Simulation summary

We ran HSE06 on Cd2Zn5S4Se3 (R3m) and found that its computed minimum vertical band gap is 1.861 eV.
When BaCa2MgSnSiO8 (#143) is calculated with HSE06 (remark: doubtful: it includes the strain energy of another functional's geometry), the formation enthalpy is -2.70 eV atom⁻¹.
We ran r2SCAN on inverse Heusler Fe2CoGe (ε = +2% along [001], all other strain components zero) (remark: doubtful: the reference from which the result counts may be unsound) and found that its E_strained − E_unstrained is 1.657 meV/atom.
When Mg2ScNi9 (R-3m) is calculated with PET-OMat-S (machine-learned potential), the G_Hill is 66.64 GPa, the isotropic Young's modulus in the Voigt–Reuss–Hill (VRH) scheme is 173.0 GPa, the stiffness matrix element C11 is 238.1 GPa, the stiffness matrix element C12 is 103.0 GPa, the stiffness matrix element C13 is 86.24 GPa and the stiffness matrix element C33 is 260.6 GPa.